Computed values

We ran transition-state theory on r²SCAN+rVV10 on the reaction iPrOH → C3H7O* + H* (by C-H scission; iPrOH = isopropanol) on Mo(110) (clean surface) (1.12 nm² cell, gas at 10 Pa) (remark: this method missed its lab check on sticking probabilities; with estimated vibrations) and found that its base-10 logarithm of the Arrhenius A factor for reaction from the adsorbed precursor state in s⁻¹ at 250 °C is 13.0 and its log10 k_fwd (k_fwd in s⁻¹, adsorbed reactant) at 250 °C is 7.8.
We ran r²SCAN+rVV10 on the reaction Si-O + H2 → Si-H + H-O of one molecule with one Si-O bond in Si27C18O45H54 model of porous organosilicate glass (SiCOH) with two methyls for every three silicon atoms (at one 1.64 Å bond picked for a low transition state and for a low product, with the attacked Si bonded to 3 O and 1 C, and the leaving O to 2 Si at an angle of 128° to the bond, with the molecule beside it, before it reacts) (remark: the glass is a bond-switching model) and found that its partial charge of the attacked silicon from Bader analysis is 3.14 e, its QTAIM charge of the leaving O atom is -1.64 e, its Bader charge q of the attacking H from the incoming molecule is -0.02 e and its q_Bader(transferred H) is 0.02 e.
When CH3I adsorbed on N-terminated ε-TaN(10-11) is calculated with rev-vdW-DF2, the adsorption zero-point energy difference, adsorbed minus free state is 0 eV, the Bader charge on the adsorbate (net) is -0.16 e, the ΔΦ (after minus before adsorption) at one adsorbate per 1.12 nm² is -0.48 eV and the largest harmonic frequency of the adsorbed species is 3109 cm^-1.
We ran r²SCAN+rVV10//rev-vdW-DF2 on SiBr3/C54-TiSi2(131) (Si/Ti-terminated, axis convention a < b < c) (remark: the same calculation in rev-vdW-DF2 missed its lab check; some starts fell apart, so it may be short-lived) and found that its ΔE_form with HBr, SiH4 and H2 gases as the energy reference is -4.74 eV.
When a hydrogen interstitial defect in c-Si (net spin 1 μB at charge 0 and 0 μB at charge -1, in a metastable form at charge 0) is calculated with HISS (remark: one charge is never the lowest (negative U); such values missed their lab check), the Eem for electron capture at q = 0 (vertical, if radiative) is 0.56 eV, the vertical photoionization energy for electron emission from charge state -1 is 0.89 eV, the vertical optical emission energy, defect to valence band, charge -1 before capture is 0.53 eV and the vertical photoionization energy for hole emission from charge state 0 is 0.87 eV.
When a phosphorus interstitial defect in Ge-I is calculated with DD-RSH-CAM, the nearest-neighbour distance dNN of P (neighbour: Ge), charge +1 is 2.22 Å, the nearest-neighbour distance dNN of P (neighbour: Ge), charge 0 is 2.22 Å and the nearest-neighbour distance dNN of P (neighbour: Ge), charge -1 is 2.20 Å.
We ran DFT-HSE06 on Mg and V co-doped wurtzite AlN (33.3% and 16.7% of cation sites, respectively) (stress-free, one quasi-random Al24Mg16V8N48 cell) (remark: not checked against measurements) and found that its a-axis lattice parameter is 3.211 Å and its c-axis length is 5.019 Å.
We ran ωB97M-V//r²SCAN+rVV10 on the reaction O-H* + Ru(chd)(CO)3 → O-Ru(CO)3(chd·H)* (Ru(chd)(CO)3 = tricarbonyl(1,3-cyclohexadiene)ruthenium) at a full inhibitor layer of trimethoxy(propyl)silane (bound by Si(nPr)(OMe)3 + H* → SiC5H13O2* + CH4O; 2.8 per nm²), less one molecule per cell, on amorphous SiO2 with 4.1 OH per nm² (1.45 nm² cell) (remark: not checked against measurements; one patch of a glass that a learned potential made; the slab has a lower form) and found that its ΔE‡ relative to the separated reactants is 0.73 eV, its Ea from the adsorbed state is 1.50 eV, its inhibitor-induced shift in transition-state energy (inhibited minus uninhibited surface, each at its best site) is 0.84 eV and its E(adsorbed products) − E(separated reactants) is 0.40 eV.
When a surface Ga atom (bonded to 4 O; 2.5 Å below the surface's top heavy atom; one of 2 alike) of a-InGaZnO4 (6.9 OH/nm²) is calculated with r²SCAN ΔSCF on r²SCAN+rVV10 geometries (remark: its lab check passed, but had no case like this; one small patch, and a learned potential made the glass; the surface is metastable, as it has a lower form; its calibration, in a metal, may not carry over), the vacuum-referenced Ga 2p3/2 core-level binding energy calibrated against one experimental peak is 1122.23 eV.
We ran dielectric-dependent range-separated hybrid r²SCAN on free-standing monolayer 1T-ZrSe2 and found that its calculated Eg is 1.82 eV.
When Al migration by the vacancy mechanism in Cu [Fm-3m] (path: the lowest for long-range travel, on Cu's site, paired with a vacancy of Cu) is calculated with RPBE (remark: a rival form or path lies close; the same calculation in PBEsol missed its lab check), the ΔVm (> 0 if the migration barrier rises under compression) is 1.8 Å³, the dE_m/dε for in-plane biaxial strain, (111) plane (ε > 0 in tension, min. over orientations) is -22 meV/%, the rate of change of the diffusion barrier with equibiaxial tensile strain in the (111) plane, highest value over orientations is -15 meV/%, the minimum strain derivative of the migration barrier over orientations, uniaxial stress along [100] (tensile strain positive) is -54 meV/% and the highest change in migration barrier per unit tensile strain over all orientations, uniaxial stress along [100] is 23 meV/%.
We ran HISS on an O dangling bond (backed by one Si) with added CH3 near the interface of SiO2 on Si(001) (4.0 Å into the amorphous SiO2 from interface 1) (remark: one site in one model; the site was built around H, so may be tight; a lower structure may be missing; not checked against measurements) and found that its passivation reaction energy (negative if exothermic) exchanging atoms with graphite and H2 molecules (Fermi level at mid-gap of Si) is -1.71 eV and its reaction energy ΔE of defect + CH4 → passivated defect + 1/2 H2 (Fermi level at Si midgap, negative when exothermic) is -0.25 eV.
We ran DFT-HSE06 on the beryllium vacancy in wurtzite BeO [P63mc] (in its lowest form at each charge) (remark: not checked against measurements) and found that its ε(-1/-2) − E_VBM at ΔV/V = -1.5% (hydrostatic) is 2.449 eV, its ε(-1/-2) − E_VBM at ΔV/V = +1.5% (hydrostatic) is 2.368 eV, its (-1/-2) charge transition level above the VBM at -2% biaxial strain in the (001) plane is 2.380 eV, its (-1/-2) charge transition level above the VBM at +2% biaxial strain in the (001) plane is 2.310 eV, its Fermi level above EV at which the stable charge state changes between -1 and -2, for the lowest-energy defect orientation at -1% strain under uniaxial stress along [100] is 2.409 eV and its Fermi level above EV at which the stable charge state changes between -1 and -2, for the lowest-energy defect orientation at +1% strain under uniaxial stress along [100] is 2.388 eV.
We ran RPBE ΔSCF on r²SCAN+rVV10 geometries on a surface Ni atom (bonded to H and 4 Si, and to Si of the adsorbate; 0.2 Å above the adsorbate-free surface's top heavy atom) beside intact adsorbed SiH3 on bare NiSi(010), in the setting Pnma, whose b is the shortest axis (coverage 0.89 per nm²) (remark: its lab check passed, but had no case like this; the thin slab distorts; the surface is metastable, as it has a lower form; at best metastable, as a reacted form is lower) and found that its EB(Ni 2p3/2) − EB(substrate Ni 2p3/2) is -0.51 eV.
When the elementary step CH3O* + * → CH3* + O* on θ-CuAl2(001) with Al termination is calculated with harmonic transition-state theory on r²SCAN+rVV10//rev-vdW-DF2 (remark: the same calculation in rev-vdW-DF2 missed its lab check on barriers), the log10 k_fwd (s⁻¹) at 200 °C is 2.5, the log10 k_fwd (s⁻¹) at 300 °C is 4.5, the log10 k_fwd (s⁻¹) at 400 °C is 6.0 and the lg(k_rev/s⁻¹) at 300 °C, site-normalised, unit coverages is -8.6.
We ran scalar-relativistic PBE0 on the isolated neutral Be–Se diatomic system (lowest electronic state found, head-on collision, by centre-of-mass energy) (remark: not checked against measurements) and found that its turning-point distance for a collision energy of 1000 eV is 0.3188 Å and its turning-point distance for a collision energy of 3000 eV is 0.1903 Å.
When the S-on-Mo substitutional defect in suspended monolayer 2H-MoS2 subjected to 2% equibiaxial tension is calculated with rev-vdW-DF2 (remark: not checked against measurements), the formation energy when neutral (from α-S and bcc Mo) is 5.63 eV, the neutral defect formation energy (Mo-rich) is 6.95 eV and the neutral defect formation energy (S-rich) is 2.99 eV.
When hexagonal close-packed Ru is calculated with r²SCAN + Boltzmann transport with electron-phonon scattering (remark: this method missed its lab check on Hall coefficients for a constant mean free path), the initial slope dρ_H/dB of the ordinary Hall resistivity for B ∥ a at 295 K (negative if electron-like) is 1.86 ×10⁻¹⁰ m³/C, the low-field ordinary Hall coefficient RH at 295 K for B ∥ c is 1.93 ×10⁻¹⁰ m³/C, the ordinary RH at 295 K (low-field limit, directional average, negative if electron-like) is 1.88 ×10⁻¹⁰ m³/C and the lattice-scattering-limited Hall mobility at 295 K based on averages over directions is 30 cm²/Vs.
When the gas-phase reaction SeMe(OiPr) → SeMe + OiPr is calculated with ωB97M(2)//PBE0-D3(BJ) (remark: not checked against measurements), the bond dissociation enthalpy at 298 K is 236.2 kJ/mol.
When a Zn atom (neighbours O at 1.85, 1.89 and 1.95 Å; nearest metal Zn at 2.57 Å; 2.62 Å from the defect) at an O vacancy (charge +2; the missing O was bonded to 1 Ga and 3 Zn; nearest metals Zn at 2.1 Å, Ga at 2.3 Å, Zn at 2.5 Å, Zn at 2.6 Å and Zn at 3.1 Å) in amorphous In-Ga-Zn-O (In:Ga:Zn = 1:3:6) is calculated with DFT-r2SCAN (remark: such values missed their lab check; a learned potential made the glass; includes a lasting rearrangement of the glass), the QCC C_Q for Zn-67 is 48.1 MHz and the asymmetry parameter of the nuclear quadrupole interaction is 0.50.
We ran harmonic transition-state theory on optB88-vdW//rev-vdW-DF2 on Zn–Cl bond scission of ZnCl* to Zn* + Cl* over W(110) (remark: the same calculation in rev-vdW-DF2 missed its lab check on barriers; the saddle is mainly another motion than the bond's breaking) and found that its log10 k_fwd (s⁻¹) at 200 °C is 11.9, its log10 k_fwd (s⁻¹) at 300 °C is 12.0, its log10 k_fwd (s⁻¹) at 400 °C is 12.0 and its lg(k_rev/s⁻¹) at 300 °C, site-normalised, unit coverages is 8.4.
When Zr_In at the (111) intrinsic stacking fault in InSb [F-43m] (charge +1) is calculated with r²SCAN (VASP) (remark: not checked against measurements; uncertain by about 0.005 eV from the potential step across the fault), the dopant segregation energy at the site closest to the fault plane, taken from the side of the polar fault with the lower dopant energy, negative values meaning segregation is favored is -0.113 eV.
When the gas-phase dissociative ionization e⁻ + S(OH)(OEt) → S(OH)⁺ + OEt + 2 e⁻ is calculated with PBE0-D3(BJ)//ωB97X-D3(BJ) (remark: not checked against measurements; a structure keeps a stray imaginary mode), the 0 K thermochemical threshold energy is 11.95 eV.
We ran B3LYP-D4/C-PCM on the first intermediate in the aqueous cleavage of the Si-O bond of Si(OH)2-O in the ring Si(OH)2O(SiH2O)4 (a cluster model of SiO2) by acid hydrolysis with H3O⁺ (3 further explicit waters, etchant at 1 mol/L, associative path; at this point: adduct) and found that its Si–O distance to the leaving group is 1.654 Å.